[r²SCAN+D4] trigonal Sb3TeSe2 [P-3m1], (0001) surface: surface energy = 0.14 J/m²
[r²SCAN] orthorhombic TiMnSi2 [Pbam], (110) surface: surface energy = 1.85 J/m²